{"compound": "MgRh5Al6", "space_group": "#71", "method": "DFT (r2SCAN)", "average Bader charge of Mg [e]": 1.58, "average Bader charge of Rh [e]": -2.53, "average Bader charge of Al [e]": 1.85}
{"compound": "Hf2SnB", "space_group": "#194", "method": "DFT (r2SCAN)", "average Bader charge of Hf [e]": 1.58, "average Bader charge of Sn [e]": -0.95, "average Bader charge of B [e]": -2.21}